DFT results

formula  space group  case  method  remark  result
monoclinic TiMoSi4  C2/m, #12  (110)-oriented surface, 10.1 Å slab  PBEsol  -  D(E) averaged from about 0.2 eV below to about 0.2 eV above EF 0.479 states/eV per atom
NiSn  -  (11-20) film, approx. thickness 14 Å, Ge instead of the outermost Sn  HSE06  -  D(E) averaged from about 0.2 eV below to about 0.2 eV above EF 0.397 states/eV per atom
monoclinic TiAl5  C2/m, #12  (100)-oriented surface, 11.7 Å slab  vdW-DF-cx  -  D(E) averaged from about 0.2 eV below to about 0.2 eV above EF 0.727 states/eV per atom
CeCoSb2  P4/nmm  -  v2-sregTM  doubtful  D(E) averaged from about 0.2 eV below to about 0.2 eV above EF 0.939 states/eV per atom; spin polarization P close to the Fermi level -36.35 %; max. atomic spin moment ms 1.165 μB
rhombohedral V3Mo3Si2  R32, #155  (10-10)-oriented surface, 3.9 Å slab  PBEsol  -  D(E) averaged from about 0.2 eV below to about 0.2 eV above EF 1.016 states/eV per atom
TaAu4  I4/mmm  (110) surface, 6.2 Å film  r2SCAN  -  D(E) averaged from about 0.2 eV below to about 0.2 eV above EF 0.471 states/eV per atom
hexagonal HfNiGe  P63mc, #186  (11-20)-oriented surface, 8.1 Å slab  PBEsol  -  D(E) averaged from about 0.2 eV below to about 0.2 eV above EF 0.698 states/eV per atom
SrCa2Zn2  Cmmm  (100) surface, 8.8 Å film  r2SCAN+SOC  doubtful  D(E) averaged from about 0.2 eV below to about 0.2 eV above EF 0.868 states/eV per atom